{"compound": "TaSn", "space_group": "P-6m2", "method": "GGA-PBEsol", "electronic density of states near the Fermi level (within about 0.4 eV) [states/eV per atom]": 1.169}
{"compound": "trigonal InGa4AlN6", "space_group": "P3m1", "system": "-3% uniaxial strain along [0001]", "method": "revPBE", "calculated lowest direct band-gap energy E_dir [eV]": 1.350}
{"compound": "hexagonal W3MoSe8", "space_group": "P-6m2", "system": "on the lattice of W3MoS8", "method": "r2SCAN+rVV10", "hole conductivity effective mass (directional harmonic mean) [mₑ]": 0.854, "G_Hill [GPa]": 70.67, "aggregate Young's modulus Y (VRH) [GPa]": 174.8, "elastic stiffness constant C11 [GPa]": 287.1, "elastic stiffness constant C12 [GPa]": 67.44}
{"compound": "defect chalcopyrite zinc indium selenide", "system": "-1% biaxial strain in the (001) plane", "method": "GGA-PBEsol", "energy relative to the unstrained structure [meV/atom]": 0.873, "average in-plane stress (σxx + σyy)/2 (tensile > 0) [GPa]": -0.541}
{"compound": "antifluorite rubidium sulfide", "system": "at 3 GPa", "method": "AM05", "calculated lowest direct band-gap energy E_dir [eV]": 2.920}
{"compound": "Ti8Al4CN3", "space_group": "P-3m1", "system": "+1% biaxial strain in the (0001) plane", "method": "r²SCAN", "a-axis lattice constant [Å]": 3.031, "cell length c [Å]": 27.10, "theoretical density [g cm⁻³]": 4.197, "average nearest-neighbor distance ⟨dNN⟩ [Å]": 2.278, "minimum first-shell coordination distance d_min of C [Å]": 2.099, "largest C–ligand distance in the first coordination shell [Å]": 2.099}
{"compound": "orthorhombic SbGa2P2As", "space_group": "Imm2", "system": "-3% biaxial strain in the (100) plane", "method": "GGA-PBE", "mean atomic volume [Å³ per atom]": 22.8}
{"compound": "tetragonal ZnSnO2", "space_group": "P4mm", "method": "vdW-DF-cx", "mean atomic volume [Å³ per atom]": 16.4}
{"compound": "tetragonal cadmium gallium selenide", "space_group": "I-4", "system": "on the lattice of CdGa2S4", "method": "MACE-MPA-0 (machine-learned potential)", "elastic stiffness constant C44 [GPa]": 34.05, "Poisson's ratio (Voigt–Reuss–Hill average)": 0.364, "longitudinal acoustic velocity (polycrystalline average) [km/s]": 3.917, "transverse acoustic velocity vT in polycrystalline form [km/s]": 1.812, "Debye temperature from elastic constants [K]": 211.8}
{"compound": "orthorhombic KBiHf2O6", "space_group": "Pmm2", "system": "+3% uniaxial strain along [010]", "method": "RPBE", "energy relative to the unstrained structure [meV/atom]": 6.872, "stress along the uniaxial loading direction (positive for tension) [GPa]": 4.662}
{"compound": "tetragonal Tl2SnPbI6", "space_group": "P4/mmm", "system": "on the lattice of Cs2SnPbI6", "method": "GGA-PBEsol", "average nearest-neighbor distance ⟨dNN⟩ [Å]": 3.340, "mean bond length between the Tl site and its 12 nearest neighbours [Å]": 4.384}
{"compound": "trigonal WMoSe3Te", "space_group": "P3m1", "method": "PBE+D3(BJ)", "mean atomic volume [Å³ per atom]": 20.7}
{"compound": "monoclinic K2SnGeO4", "space_group": "C2", "method": "GGA-PBEsol", "remark": "without LO-TO splitting", "maximum zone-center phonon frequency (no LO-TO splitting) [cm^-1]": 690}
{"compound": "TiCr2Sn6", "space_group": "C222", "method": "GGA-PBE", "remark": "doubtful", "enthalpy of formation [eV/atom]": 0.17}
{"compound": "rhombohedral K2MoCl3Br3", "space_group": "R3m", "system": "-2.25% uniaxial strain along [0001]", "method": "PET-OMat-S (machine-learned potential)", "mean atomic volume [Å³ per atom]": 30.7}
{"compound": "CuZr", "space_group": "Cmcm", "method": "MS2", "remark": "doubtful: it includes the strain energy of another functional's geometry", "enthalpy of formation [eV/atom]": -0.16}
{"compound": "Cd4S2SeTe", "space_group": "P4mm", "method": "LDA", "remark": "doubtful: it relaxed to a cell whose proportions differ from the given one's by over 8%", "mean atomic volume [Å³ per atom]": 22.0}
{"compound": "orthorhombic Pd5AuSn2", "space_group": "Amm2", "method": "revTPSS", "remark": "doubtful: it includes the strain energy of another functional's geometry", "enthalpy of formation [eV/atom]": -0.52}
{"compound": "orthorhombic Al3AsSb2", "space_group": "Imm2", "method": "GGA-PBE", "lowest optical phonon frequency at Γ (imaginary shown as negative) [cm^-1]": 65.60}
{"compound": "HfMoN2", "space_group": "P3m1", "method": "r²SCAN", "electronic density of states near the Fermi level (within about 0.4 eV) [states/eV per atom]": 0.382}
{"compound": "SnS2", "system": "sheet, +0.75% biaxial strain in its plane", "method": "PBE0@PBE", "calculated lowest direct band-gap energy E_dir [eV]": 3.477}
{"compound": "PbBaZr2O6", "space_group": "P4/mmm", "method": "SCAN", "calculated lowest direct band-gap energy E_dir [eV]": 3.774}
{"compound": "t-zirconia", "system": "+2% uniaxial strain along [110]", "method": "HSE06@PBE", "calculated bandgap [eV]": 5.89, "measured": "unstrained ZrO2 (tetragonal, P42/nmc): band gap = 5.8 eV"}
{"compound": "hexagonal MoVS4", "space_group": "P-6m2", "method": "GGA-PBE", "total magnetic moment per atom [μB per atom]": 0.13}
{"compound": "orthorhombic MnFe2Co2", "space_group": "Fmmm", "system": "+0.75% biaxial strain in the (001) plane", "method": "MEAM (force field)", "remark": "doubtful: it relaxed to a cell whose proportions differ from the given one's by over 8%", "mean atomic volume [Å³ per atom]": 11.6}
{"compound": "monoclinic Li2Ti2VO7", "space_group": "P2_1/m", "method": "PBE+U", "enthalpy of formation [eV/atom]": -2.98}
{"compound": "orthorhombic Sn2SiGeO8", "space_group": "Immm", "system": "-2.25% biaxial strain in the (001) plane", "method": "GLLB-SC", "electron band mass [mₑ]": 0.31}
{"compound": "C14 ScFe2", "space_group": "P63/mmc", "system": "no spin", "method": "AM05", "electronic density of states near the Fermi level (within about 0.4 eV) [states/eV per atom]": 1.495}
{"compound": "CsCu2Br3", "space_group": "Cmcm", "system": "+1% uniaxial strain along [010]", "method": "PBE+D3(BJ)", "electron band mass [mₑ]": 0.33}
{"compound": "diamond (carbon)", "system": "at 9 GPa", "method": "HSE06@PBE", "calculated bandgap [eV]": 5.30, "measured": "C (diamond, Fd-3m) at ambient pressure: band gap = 5.5 eV (bulk)"}
{"compound": "rhombohedral HgMgSeTe", "space_group": "R3m", "system": "+6.75% shear strain between [11-20] and [0001]", "method": "GGA-PBEsol", "average nearest-neighbor distance ⟨dNN⟩ [Å]": 2.671, "minimum first-shell coordination distance d_min of Hg [Å]": 2.676, "largest Hg–ligand distance in the first coordination shell [Å]": 2.789}
{"compound": "monoclinic GaAl3N4", "space_group": "Pm", "system": "+1% biaxial strain in the (010) plane", "method": "MACE-MPA-0+D3(BJ) (machine-learned potential)", "mean atomic volume [Å³ per atom]": 10.8}